[PBE] ZrTiO₄(100) surface [#119], thickness t = 5.9 Å: ionization potential (IP) = 6.64 eV
[LDA] GeP [#12], two-dimensional crystal, 1-layer-thick film: ionization potential (IP) = 5.64 eV